Computed values

PBE run on MnCaF4 in No. 140 finished: lattice parameter a = 5.460 angstrom, c-axis length = 10.81 angstrom, density = 3.526 g/cc, average nearest-neighbour interatomic distance = 2.135 angstrom
PBE run on ordered W0.75Mo0.25O3 in No. 107, +2.4% biaxial strain in the (001) plane finished: calculated lowest direct bandgap = 0.342 eV
PET-OMat-S (machine-learned potential) run on Pt2GeSi in Pmn21, +0.5% biaxial strain in the (010) plane finished: atomic volume = 16.1 Å3/atom
PBEsol run on In3SbBi2 in No. 25, -2% biaxial strain in the (001) plane finished: d_max from Sb to its first coordination shell = 3.023 angstrom
MACE-MPA-0 (machine-learned potential) run on NiSc6Te2 in No. 189 finished: atomic volume = 21.8 Å3/atom
GFN1-xTB (tight binding) run on GeSi2 in No. 164, +1.2% biaxial strain in the (0001) plane finished: calculated band gap = 0.48 eV
PBEsol run on NiIrGe in No. 194 finished: lattice parameter a = 4.029 angstrom, c-axis length = 5.441 angstrom, density = 14.05 g/cc, average nearest-neighbour interatomic distance = 2.449 angstrom
PBEsol run on Fe2Co2PtNi in P4mm, +1.2% biaxial strain in the (001) plane finished: magnetic moment = 1.67 μB/atom
MACE-MPA-0 (machine-learned potential) run on RhTi5Al6 in P4/mmm (remark: without LO-TO splitting) finished: maximum zone-center phonon frequency (no LO-TO splitting) = 327 cm⁻¹
LDA run on ordered Ge0.75Si1.25C in No. 6, +1.6% biaxial strain in the (100) plane, other dimensions held finished: density of electronic states g(E) within roughly 0.4 eV on either side of the Fermi level = 0.172 states/eV per atom
PBE run on Al5P2As2Sb in No. 160 finished: hole effective mass (harmonic mean over directions) = 0.280 m₀
SevenNet-0 (machine-learned potential) run on NaAg2Br2I in P3m1, +1% biaxial strain in the (11-20) plane finished: strain energy per atom = -4.936 meV atom⁻¹, avg. in-plane stress (+ = tension) = -0.410 GPa
PBE run on Ga2PAs in P-4m2 finished: hole effective mass (harmonic mean over directions) = 0.122 m₀
r²SCAN run on LuNbO4 in P-4m2 finished: density = 8.189 g/cc, average nearest-neighbour interatomic distance = 2.071 angstrom, lattice parameter a = 3.551 angstrom, c-axis length = 5.337 angstrom, mean bond length between the Lu site and its 4 nearest neighbours = 2.138 angstrom
PBE run on monoclinic WO3 in P21/c, +1% uniaxial strain along [100] finished: strain energy per atom = 0.249 meV atom⁻¹, longitudinal stress in uniaxial tension (+) or compression (−) = 1.042 GPa
rigid-ion Morse (force field) run on α-LiAlO2 in R-3m, +1% biaxial strain in the (0001) plane finished: lowest Γ-point phonon frequency excluding acoustic modes (imaginary reported as negative) = 289.1 cm⁻¹
PBEsol run on AlGa2P3 in No. 119 (remark: without LO-TO splitting) finished: maximum zone-center phonon frequency (no LO-TO splitting) = 444 cm⁻¹
PBEsol run on ZnCdCs2O3 in No. 7, +3% biaxial strain in the (100) plane finished: calculated lowest direct bandgap = 0.784 eV
HSEsol run on ZrSSe, two-dimensional structure, on the lattice of PtSSe finished: calculated lowest direct bandgap = 1.922 eV
PBEsol run on AlScY2N4 in No. 160, R3m order with 20% unlike pairs finished: atomic volume = 12.0 Å3/atom
PBEsol run on GaCo2LiO4 in No. 12, at 16 GPa finished: density of electronic states g(E) within roughly 0.2 eV on either side of the Fermi level = 0.837 states/eV per atom
PBE run on WReO6 in P4/mmm, -3% biaxial strain in the (110) plane finished: ε⊥ (normal to the (110) plane) = 2.384 %
HSE06 run on phenacite-type Ge3N4 finished: calculated band gap = 3.64 eV
rev-vdW-DF2 run on PtGeO2 in No. 99 finished: lowest Γ-point phonon frequency excluding acoustic modes (imaginary reported as negative) = -67.80 cm⁻¹
LDA run on MoTaSSe3 in No. 156, +0.5% biaxial strain in the (0001) plane finished: calculated band gap = 0.00 eV
EAM (force field) run on CuNiCo3 in No. 160 (remark: without LO-TO splitting) finished: maximum zone-center phonon frequency (no LO-TO splitting) = 302 cm⁻¹
PET-OMat-S (machine-learned potential) run on W3TaC2 in No. 194, -2.25% biaxial strain in the (10-10) plane finished: strain energy per atom = 16.40 meV atom⁻¹, avg. in-plane stress (+ = tension) = -9.459 GPa
PET-OMat-S (machine-learned potential) run on YCo5 in P6/mmm, +2.25% biaxial strain in the (0001) plane finished: strain energy per atom = 8.264 meV atom⁻¹, avg. in-plane stress (+ = tension) = 4.066 GPa
PBEsol run on CdZnSSe in Pmm2, at 1.5 GPa finished: hole effective mass (harmonic mean over directions) = 0.242 m₀
LDA run on ordered MoAs0.75P0.25 in No. 5, -0.5% biaxial strain in the (100) plane finished: lattice parameter a = 4.649 angstrom, b = 11.29 angstrom, c-axis length = 4.611 angstrom, density = 8.776 g/cc, average nearest-neighbour interatomic distance = 2.466 angstrom, shortest Mo–neighbor distance in the first coordination shell = 2.446 angstrom
MACE-MPA-0 (machine-learned potential) run on Sn2CGe in No. 160 finished: atomic volume = 22.2 Å3/atom
PBE run on Na4TeO5 in P-1 (remark: doubtful) finished: hole effective mass (harmonic mean over directions) = 7.833 m₀